DFT results

Calculations on the (La<sub>Al</sub> + La<sub>Al</sub>) complex in alpha-alumina (charge -1, spin 1/2, about C1 symmetry, nucleus: O with 3 Al at 1.81 to 2.01 Å and 1 La at 2.45 Å, 2.45 Å from the atom with the most spin) with PBEsol on HSE06 geometries yield an a<sub>iso</sub>(¹⁷O) of -68.6 MHz, an anisotropic part b of the ¹⁷O hyperfine interaction (A∥ = a<sub>iso</sub> + 2b) of -2.21 MHz, a nuclear quadrupole coupling constant of ¹⁷O of 3.61 MHz and a ∫(ρ↑ − ρ↓) dV over the atom's Voronoi cell of 0.050 electrons.

With r2SCAN on HSE06 geometries, we obtain for the Os<sub>Hf</sub> defect in monoclinic hafnium oxide in P2<sub>1</sub>/c (charge +2, spin 1, about C1 symmetry, nucleus: O with 1 Os at 2.09 Å, 3 Hf at 2.22 to 2.30 Å and 2 O at 2.38 to 2.39 Å, 2.09 Å from the atom with the most spin) (remark: in a test radical the isotropic part was over 25% off the all-electron value) an a<sub>iso</sub>(¹⁷O) of -0.41 MHz and an anisotropic part b of the ¹⁷O hyperfine interaction (A∥ = a<sub>iso</sub> + 2b) of 2.59 MHz.

With PBEsol on HSE06 geometries, we obtain for vanadium substituting for Zr in monoclinic zirconia (charge -1, spin 1, about C1 symmetry, nucleus: O with 3 Zr at 2.13 to 2.26 Å and 1 V at 2.19 Å, 2.19 Å from the atom with the most spin) an a<sub>iso</sub>(¹⁷O) of 2.53 MHz, an anisotropic part b of the ¹⁷O hyperfine interaction (A∥ = a<sub>iso</sub> + 2b) of 1.25 MHz, a nuclear quadrupole coupling constant of ¹⁷O of -1.10 MHz and a ∫(ρ↑ − ρ↓) dV over the atom's Voronoi cell of 0.017 electrons.